We ran DFT (r2SCAN) on amorphous Fe67Co17P11W5 (remark: a learned potential made the glass; some cells are partly ordered) and found that its harmonic heat capacity (100 K) is 0.222 J/(g K), its harmonic heat capacity (150 K) is 0.301 J/(g K), its harmonic heat capacity (200 K) is 0.342 J/(g K), its harmonic heat capacity (250 K) is 0.366 J/(g K), its harmonic heat capacity (300 K) is 0.380 J/(g K) and its harmonic heat capacity (400 K) is 0.394 J/(g K).
When amorphous Sb17Se73S10 is calculated with r2SCAN+rVV10 (remark: a learned potential made the glass), the harmonic heat capacity (100 K) is 0.222 J/(g K), the harmonic heat capacity (150 K) is 0.259 J/(g K), the harmonic heat capacity (200 K) is 0.277 J/(g K), the harmonic heat capacity (250 K) is 0.286 J/(g K), the harmonic heat capacity (300 K) is 0.292 J/(g K) and the harmonic heat capacity (400 K) is 0.298 J/(g K).
We ran r2SCAN+rVV10 on glassy Pb$_{0.46}$W$_{0.4}$Te$_{0.14}$O$_{1.94}$ (remark: a learned potential made the glass; the cells have voids) and found that its harmonic heat capacity (500 K) is 0.302 J/(g K) and its harmonic heat capacity (600 K) is 0.311 J/(g K).
We ran r2SCAN+rVV10 on an amorphous solid of 80.0% TeO2, 15.0% Li2O, 5.0% TiO2 by moles (remark: a learned potential made the glass) and found that its harmonic heat capacity (100 K) is 0.203 J/(g K), its harmonic heat capacity (150 K) is 0.286 J/(g K), its harmonic heat capacity (200 K) is 0.348 J/(g K), its harmonic heat capacity (250 K) is 0.394 J/(g K), its harmonic heat capacity (300 K) is 0.427 J/(g K) and its harmonic heat capacity (400 K) is 0.471 J/(g K).
When glassy Se$_{0.8}$Si$_{0.15}$Ge$_{0.05}$ is calculated with r2SCAN+rVV10 (remark: a learned potential made the glass), the harmonic heat capacity (500 K) is 0.340 J/(g K) and the harmonic heat capacity (600 K) is 0.344 J/(g K).
We ran r2SCAN+rVV10 on glassy silicon aluminum oxynitride (Si$_{0.79}$Al$_{0.21}$O$_{1.219}$N$_{0.451}$) (remark: a learned potential made the glass) and found that its harmonic heat capacity (100 K) is 0.227 J/(g K), its harmonic heat capacity (150 K) is 0.382 J/(g K), its harmonic heat capacity (200 K) is 0.517 J/(g K), its harmonic heat capacity (250 K) is 0.632 J/(g K), its harmonic heat capacity (300 K) is 0.729 J/(g K) and its harmonic heat capacity (400 K) is 0.875 J/(g K).
When glassy Se$_{0.55}$Te$_{0.32}$Ga$_{0.13}$ is calculated with r2SCAN+rVV10 (remark: a learned potential made the glass), the harmonic heat capacity (500 K) is 0.264 J/(g K) and the harmonic heat capacity (600 K) is 0.265 J/(g K).
We ran DFT (r2SCAN) on melt-quenched amorphous Zr$_{0.78}$P$_{0.22}$ (remark: a learned potential made the glass) and found that its harmonic heat capacity (100 K) is 0.198 J/(g K), its harmonic heat capacity (150 K) is 0.250 J/(g K), its harmonic heat capacity (200 K) is 0.276 J/(g K), its harmonic heat capacity (250 K) is 0.290 J/(g K), its harmonic heat capacity (300 K) is 0.299 J/(g K) and its harmonic heat capacity (400 K) is 0.308 J/(g K).
When glassy Si$_{0.71}$B$_{0.29}$O$_{1.86}$ is calculated with r2SCAN+rVV10 (remark: a learned potential made the glass; the cells have voids), the harmonic heat capacity (500 K) is 1.02 J/(g K) and the harmonic heat capacity (600 K) is 1.10 J/(g K).
We ran r2SCAN+rVV10 on glassy TeO$_{2}$-B$_{2}$O$_{3}$ (molar ratio 70:30) (remark: a learned potential made the glass) and found that its harmonic heat capacity (100 K) is 0.199 J/(g K), its harmonic heat capacity (150 K) is 0.281 J/(g K), its harmonic heat capacity (200 K) is 0.348 J/(g K), its harmonic heat capacity (250 K) is 0.402 J/(g K), its harmonic heat capacity (300 K) is 0.446 J/(g K) and its harmonic heat capacity (400 K) is 0.511 J/(g K).
We ran r2SCAN+rVV10 on glassy Te$_{0.44}$Ge$_{0.35}$Se$_{0.21}$ (remark: a learned potential made the glass) and found that its harmonic heat capacity (100 K) is 0.191 J/(g K), its harmonic heat capacity (150 K) is 0.220 J/(g K), its harmonic heat capacity (200 K) is 0.233 J/(g K), its harmonic heat capacity (250 K) is 0.240 J/(g K), its harmonic heat capacity (300 K) is 0.244 J/(g K) and its harmonic heat capacity (400 K) is 0.248 J/(g K).
We ran r2SCAN+rVV10 on glassy Al$_{0.75}$Ge$_{0.2}$Zr$_{0.05}$O$_{1.63}$ (remark: a learned potential made the glass) and found that its harmonic heat capacity (500 K) is 0.842 J/(g K) and its harmonic heat capacity (600 K) is 0.885 J/(g K).
We ran r2SCAN+rVV10 on glassy S$_{0.61}$Sb$_{0.21}$Si$_{0.18}$ (remark: a learned potential made the glass) and found that its harmonic heat capacity (100 K) is 0.253 J/(g K), its harmonic heat capacity (150 K) is 0.327 J/(g K), its harmonic heat capacity (200 K) is 0.376 J/(g K), its harmonic heat capacity (250 K) is 0.409 J/(g K), its harmonic heat capacity (300 K) is 0.431 J/(g K) and its harmonic heat capacity (400 K) is 0.456 J/(g K).
When amorphous Ge34Sb19Te47 is calculated with r2SCAN+rVV10 (remark: a learned potential made the glass), the harmonic heat capacity (500 K) is 0.229 J/(g K) and the harmonic heat capacity (600 K) is 0.230 J/(g K).
When glassy Zn$_{0.3}$Sn$_{0.28}$In$_{0.24}$Ga$_{0.18}$O$_{1.49}$ is calculated with r2SCAN+rVV10 (remark: a learned potential made the glass), the harmonic heat capacity (500 K) is 0.480 J/(g K) and the harmonic heat capacity (600 K) is 0.495 J/(g K).
When glassy Ta$_{0.63}$Hf$_{0.37}$O$_{2.31}$ is calculated with r2SCAN+rVV10 (remark: a learned potential made the glass), the harmonic heat capacity (500 K) is 0.336 J/(g K) and the harmonic heat capacity (600 K) is 0.348 J/(g K).
When glassy Te$_{0.79}$Se$_{0.16}$Ge$_{0.05}$ is calculated with r2SCAN+rVV10 (remark: a learned potential made the glass), the harmonic heat capacity (500 K) is 0.211 J/(g K) and the harmonic heat capacity (600 K) is 0.212 J/(g K).
We ran r2SCAN+rVV10 on amorphous Si23Ag20S57 (remark: a learned potential made the glass) and found that its harmonic heat capacity (100 K) is 0.270 J/(g K), its harmonic heat capacity (150 K) is 0.349 J/(g K), its harmonic heat capacity (200 K) is 0.402 J/(g K), its harmonic heat capacity (250 K) is 0.438 J/(g K), its harmonic heat capacity (300 K) is 0.463 J/(g K) and its harmonic heat capacity (400 K) is 0.492 J/(g K).
When melt-quenched amorphous Ni$_{0.71}$Nb$_{0.29}$ is calculated with DFT (r2SCAN) (remark: a learned potential made the glass; some cells are partly ordered), the harmonic heat capacity (100 K) is 0.213 J/(g K), the harmonic heat capacity (150 K) is 0.279 J/(g K), the harmonic heat capacity (200 K) is 0.311 J/(g K), the harmonic heat capacity (250 K) is 0.328 J/(g K), the harmonic heat capacity (300 K) is 0.338 J/(g K) and the harmonic heat capacity (400 K) is 0.349 J/(g K).
When glassy Al$_{0.69}$Si$_{0.23}$Ca$_{0.08}$O$_{1.58}$ is calculated with r2SCAN+rVV10 (remark: a learned potential made the glass), the harmonic heat capacity (500 K) is 0.987 J/(g K) and the harmonic heat capacity (600 K) is 1.04 J/(g K).
We ran r2SCAN+rVV10 on glassy silicon boron yttrium aluminum oxynitride (Si$_{0.62}$B$_{0.17}$Y$_{0.11}$Al$_{0.1}$O$_{1.316}$N$_{0.329}$) (remark: a learned potential made the glass) and found that its harmonic heat capacity (500 K) is 0.900 J/(g K) and its harmonic heat capacity (600 K) is 0.960 J/(g K).
We ran r2SCAN+rVV10 on glassy S$_{0.5}$Ga$_{0.2}$Ge$_{0.18}$Se$_{0.12}$ (remark: a learned potential made the glass) and found that its harmonic heat capacity (100 K) is 0.256 J/(g K), its harmonic heat capacity (150 K) is 0.335 J/(g K), its harmonic heat capacity (200 K) is 0.382 J/(g K), its harmonic heat capacity (250 K) is 0.410 J/(g K), its harmonic heat capacity (300 K) is 0.427 J/(g K) and its harmonic heat capacity (400 K) is 0.447 J/(g K).
When amorphous Si52Ba30B18 oxide is calculated with r2SCAN+rVV10 (remark: a learned potential made the glass), the harmonic heat capacity (100 K) is 0.230 J/(g K), the harmonic heat capacity (150 K) is 0.321 J/(g K), the harmonic heat capacity (200 K) is 0.393 J/(g K), the harmonic heat capacity (250 K) is 0.453 J/(g K), the harmonic heat capacity (300 K) is 0.503 J/(g K) and the harmonic heat capacity (400 K) is 0.579 J/(g K).
We ran r2SCAN+rVV10 on amorphous Ge24Se62Te14 (remark: a learned potential made the glass) and found that its harmonic heat capacity (100 K) is 0.206 J/(g K), its harmonic heat capacity (150 K) is 0.244 J/(g K), its harmonic heat capacity (200 K) is 0.264 J/(g K), its harmonic heat capacity (250 K) is 0.274 J/(g K), its harmonic heat capacity (300 K) is 0.281 J/(g K) and its harmonic heat capacity (400 K) is 0.287 J/(g K).